Calculated properties

At the PBEsol + non-self-consistent spin-orbit coupling on rescaled r2SCAN geometries level, Pd2Al3 (space group P-3m1) shows a Fermi-level density of states D(EF) of the bulk crystal of 0.239 states/(eV atom).
At the r²SCAN level, P at a vacancy trap on the C sublattice of tungsten monocarbide (space group P-6m2, No. 187) (P neighbouring 6 W and 8 C, vacancy creation included, P from PH₃ precursor giving off H₂, C removed to its elemental phase) (remark: not checked against measurements) shows an energy of solution ΔE_sol (ZPE not included) of 1.14 eV and a solution energy E_sol including zero-point energy of 0.99 eV.
At the transition-state theory with Eckart tunneling on PBE0-D3(BJ)//ωB97X-D3(BJ) level, the gas-phase reaction MoCl5 + SiH3OH → Mo(OSiH3)Cl4 + HCl (second reactant: a molecular model of a lone silanol, in its smallest model; surface modeled: silica) (remark: not checked against measurements) shows a base-10 logarithm of the limiting high-pressure rate constant k∞ in cm³ molecule⁻¹ s⁻¹ at 100 °C of -15.9, a base-10 logarithm of the limiting high-pressure rate constant k∞ in cm³ molecule⁻¹ s⁻¹ at 200 °C of -15.7, a base-10 logarithm of the limiting high-pressure rate constant k∞ in cm³ molecule⁻¹ s⁻¹ at 300 °C of -15.6 and a base-10 logarithm of the limiting high-pressure rate constant k∞ in cm³ molecule⁻¹ s⁻¹ at 400 °C of -15.4.
According to r2SCAN+rVV10, a 5-atom Sb cluster on bare GaAs(110) (lowest heaped or upright form) has a minimum intra-cluster Sb-Sb bond length of 2.83 Å, a closest contact with a surface As atom of 2.59 Å, a cluster net charge from Bader analysis of 0.13 e, a net spin magnetization of the cluster by Hirshfeld partitioning of 0.4 μ_B and an energy to detach the cluster from the support with its shape held frozen (positive if bound) of 5.31 eV.
At the PBEsol at r2SCAN's lattice level, the nitrogen–nitrogen complex (Nᵢ–Nᵢ) in aluminium nitride (charge -1, C1 symmetry, local vibrational mode: the 3rd highest of 3 found about its light atoms) (remark: the defect has a further local mode, which wasn't calculated) shows an ω_harm of 962 cm⁻¹.
At the PBEsol ΔSCF on r2SCAN geometries level, an O atom (bonded to 4 Hf at 2.09 to 2.48 Å; 2.5 Å from the defect's centre; 4.2 Å into the monoclinic HfO2(010) from the electrode's outer plane) at an O vacancy (4.4 Å into the monoclinic HfO2(010) from the electrode's outer plane) in a stack of TiN(001)–monoclinic HfO₂(010)–TiN(001) sandwich structure (remark: atoms' shifts narrowly missed their lab check; one small model of the interface; the stack has a lower, rebuilt form) shows an O 1s binding energy shift with respect to the same atom without the defect of 0.15 eV, an initial-state term of ΔEB(O 1s) relative to the same atom in the defect-free model of 0.24 eV and a final-state term of ΔEB(O 1s) relative to the same atom in the defect-free model of -0.09 eV.
According to PBEsol, a single O atom adsorbed on monolayer 1T-PtSe₂ (remark: not checked against measurements) has an Ead, free-atom reference (negative for exothermic adsorption) of -3.566 eV.
At the HSE06 level, B on Si's site next to interstitial K in α-quartz SiO2 (space group P3221) (in its lowest form at each charge) (remark: the supercell may bias an open shell's anisotropy; depends on the cell's size; not checked against measurements) shows a thermodynamic transition level ε(+1/0) relative to the valence band maximum at a hydrostatic volumetric strain of -1.5% of 1.437 eV, an ε(+1/0) − E_VBM for the lowest-energy orientation under [100] uniaxial stress at -1% strain of 1.479 eV and an ε(+1/0) − E_VBM for the lowest-energy orientation under [100] uniaxial stress at +1% strain of 1.494 eV.
According to optB86b-vdW on r2SCAN geometries, a vanadium dopant on an iridium site in iridium(IV) oxide (space group P4₂/mnm, No. 136) (rich limits from the elemental reference phases or the onset of spontaneous vacancy formation, neglecting secondary compound phases) (remark: not checked against measurements) has a dissolution energy of V from bulk V (Ir-rich) of -4.61 eV and a dissolution energy of V from bulk V (O-rich) of -7.45 eV.
At the HSE06 level, cadmium on a lattice site in cubic diamond (carbon) (charge +1, spin 3/2, about Td symmetry, nucleus: C with 3 C at 1.49 Å and 1 Cd at 1.92 Å, with the most spin, mean of 4 alike) shows a ¹³C hyperfine A-tensor eigenvalue closest to zero of 1.17 MHz, a ¹³C hyperfine tensor eigenvalue with the second-largest absolute value of 1.17 MHz, an A(¹³C) principal value (largest in magnitude) of 54.0 MHz and a core-polarization contribution to the ¹³C isotropic hyperfine coupling constant of -21.8 MHz.
According to HSE06 on r2SCAN geometries, an In atom (neighbours O at 2.04, 2.10 and 2.12 Å; nearest metal Ga at 3.12 Å; 1.94 Å from the defect) with the most spin in its sphere at an O vacancy holding one H (charge 0; as H on metal; the missing O was bonded to 2 In and 2 Zn; nearest metals In at 1.9 Å, Zn at 2.2 Å, In at 2.3 Å, Zn at 2.3 Å and In at 3.3 Å) in amorphous mixed oxide of indium, gallium and zinc in the atomic proportions 4:2:3 (remark: not checked against measurements; a learned potential made the glass; this method's Ga and In couplings were 30 to 70% too small in two measured radicals; the isotropic part lacks core polarization; this form is never the stable one in HSE06) has a ¹¹⁵In Fermi contact hyperfine coupling of 3644 MHz, a ¹¹⁵In hyperfine interaction along the principal axis of weakest coupling of 3552 MHz, an intermediate-magnitude principal value of the ¹¹⁵In hyperfine tensor of 3553 MHz and a largest-magnitude principal value of the ¹¹⁵In hyperfine tensor of 3825 MHz.
According to r2SCAN with a full core hole, an O atom (of a hydroxyl; neighbours In at 2.12 Å (which has 5 O), In at 2.25 Å (6 O), In at 2.44 Å (6 O); H at 1.042 Å; 1.04 Å from the defect) at interstitial H (charge +1; as a hydroxyl; nearest metals In at 2.6 Å, In at 2.6 Å, In at 2.7 Å, In at 2.7 Å and In at 2.8 Å) in amorphous In-Ga-Zn oxide (In:Ga:Zn = 5:1:3) (remark: such values missed their lab check; a learned potential made the glass) has an oxygen K-edge absorption threshold shift ΔE relative to the same atom in the absence of the defect of 1.39 eV and a centre-of-gravity shift of the O K-edge absorption spectrum with respect to the same atom in the defect-free cell of 1.38 eV.
At the PBEsol (partly with r2SCAN force constants) + T-matrix level, an yttrium dopant on a carbon site in β-carborundum (q = +3, Y displaced from the lattice site after relaxation) (remark: not checked against measurements; the defect's scattering is probably a little low; a charged defect's resonance can depend on the cell's size; from a small supercell, whose images affect the defect strongly) shows a lowest phonon resonance frequency (sharp or broad resonance) in the scattering phase shifts of 2.8 THz.
At the r2SCAN+rVV10 level, an O vacancy near the a-Al₂O₃/monolayer-WSe₂ interface (3-coordinated site (all Al) in amorphous Al₂O₃, 4.3 Å away from interface 2) (remark: one site in one model; includes a wider rearrangement of the stack; the defect moves or rebonds away from this site; not converged with the cell's size; a lower structure may be missing; the same calculation in HSE06 missed its lab check) shows an effective correlation energy U (negative for negative-U behavior), charge state +1 of -1.44 eV.
At the r²SCAN level, an O atom (neighbours Ga at 1.93 Å (which has 3 O), In at 2.15 Å (6 O), In at 2.22 Å (5 O); 2.9 Å from the defect) at an O vacancy holding one H (charge 0; as H on metal; the missing O was bonded to 1 In, 2 Ga and 1 Zn; nearest metals Ga at 1.8 Å, In at 1.9 Å, Zn at 2.6 Å, Ga at 2.6 Å and In at 3.6 Å) in amorphous mixed oxide of indium, gallium and zinc in the atomic proportions 1:2:1 (remark: a learned potential made the glass; this form is never the stable one in HSE06) shows a s-projected atomic spin population (PAW sphere) of 0.007 electrons and a p contribution to the atom's net spin in its projector augmented-wave (PAW) sphere of 0.071 electrons.
At the r2SCAN+rVV10 level, a C atom (bonded to 3 H and C) of intact adsorbed MeCHO on hydroxylated monoclinic ZrO2(-111), with 4.5 bridging OH per nm² (coverage 0.75 per nm²) (remark: a bond of the surface opens) shows a bond length d(C-H) of 1.09 Å, a C–C bond length of 1.51 Å and a vertical distance above the highest heavy atom of the adsorbate-free surface of 2.7 Å.
At the B3LYP-D4/C-PCM level, the first transition structure for hydrolytic Ge–Si bond scission aided by NH₃ in Ge(SiH₃)₂(OH)-SiH₃ (a molecular model of SiGe) in aqueous medium (3 further explicit waters, etchant at 1 mol/L, associative path; at this point: Ge-O forms and H transfer) shows a r(Ge–Si_leaving) of 2.396 Å, an imaginary frequency magnitude of 489 cm⁻¹, an interatomic distance r(Ge-O) for the developing bond of 2.603 Å and an angle of the bond being formed to the leaving-group bond of 79 °.
At the binary-encounter-Bethe (BEB) theory on G0W0 levels//ωB97X-D3(BJ) level, gaseous Si(NH2)(OMe)3 (name: aminotrimethoxysilane) (remark: not checked against measurements) shows a 100 eV total electron ionisation (EI) cross-section of 19.5 Å², a 200 eV total electron ionisation (EI) cross-section of 16.0 Å², a 500 eV total electron ionisation (EI) cross-section of 9.61 Å² and a 1000 eV total electron ionisation (EI) cross-section of 5.88 Å².
At the r²SCAN level, an O atom (neighbours Ga at 1.81 Å (which has 4 O), Ga at 1.86 Å (5 O), Ga at 2.08 Å (4 O); 2.18 Å from the defect) at an O vacancy (charge 0; the missing O was bonded to 3 Ga; nearest metals Ga at 1.4 Å, Ga at 1.7 Å, Ga at 2.3 Å, Ga at 3.0 Å and Ga at 3.6 Å) in non-crystalline Ga₂O₃ (remark: not checked against measurements; a learned potential made the glass; with the core hole its sign may differ) shows an initial-state contribution to the O 1s binding energy shift from the average over O atoms in the defect-free film of -0.13 eV and an initial-state ΔBE(O 1s) vs. the same atom without the defect of 0.43 eV.
At the optB86b-vdW level, monolayer GaSe-type InTe on a polar monolayer of α-In2Se3-type Ga2Se3 (√3×√3 on 2×2 cells, rotated by 30°, the polar layer strained to fit, the polar layer's dipole towards GaSe-type InTe, which lies on its fourfold side) (remark: not checked against measurements) shows an electrostatic potential step ΔV (upper minus lower vacuum) of 1.123 V.
According to r²SCAN, interstitial nitrogen in ordered Hf₀.₅Zr₀.₅O₂ (space group Pc, No. 7) (total magnetic moment 0 μB for q = -1 and 1 μB for q = -2) (remark: one charge is never the lowest (negative U); such energies were too low in their lab check) has a vertical defect-to-conduction-band transition energy, initial charge -2 of 3.82 eV.
At the RPBE//rev-vdW-DF2 level, the reaction Cu(hfac)* → Cu* + hfac* on Al/Cu-terminated η2-CuAl(001) (axes b < c < a) (hfac: hexafluoroacetylacetonate) (remark: this method puts whole depositions too far uphill) shows a reaction energy for separately adsorbed reactants and products of 0.01 eV.
At the RPBE//r2SCAN+rVV10 level, the etch step *RuO3 + *Cl → RuO3Cl(g) (the Ru is an adatom, and takes Cl from the terrace) on Ru(10-10) with 6.5×10¹⁴ Cl/cm² on its terrace (surface unit cell of 0.92 nm²) (remark: not checked against measurements; a higher saddle may lie on the way; its electronic state is in doubt; r2SCAN+rVV10's magnetism here may be an artefact; the open-shell product is less sure) shows an overall barrier including desorption (largest rise from any state to a later one) of 2.95 eV.
At the r²SCAN level, the calcium–copper complex (Ca_Hf–Cuᵢ) in monoclinic hafnium(IV) oxide (space group P2₁/c, No. 14) (defect charge of -3) (remark: such values missed their lab check) shows an oxygen 1s initial-state core-level shift (CLS) in binding energy with respect to the pristine crystal, for the one atom with the lower value among 2 inequivalent types 3.2 Å from the center of the defect of -0.81 eV, an initial-state ΔEB(O 1s) w.r.t. perfect crystal (one atom at r = 3.2 Å from defect center, higher-valued of 2 site types at this r) of -0.56 eV, a defect-induced change in the 1s binding energy of one oxygen atom 3.4 Å from the center of the defect (initial-state model, relative to the perfect crystal) of -0.92 eV, a defect-induced change in the 1s binding energy of one oxygen atom 3.6 Å from the center of the defect (initial-state model, relative to the perfect crystal) of -0.62 eV and a defect-induced change in the 1s binding energy of one oxygen atom 4.1 Å from the center of the defect (initial-state model, relative to the perfect crystal) of -0.81 eV.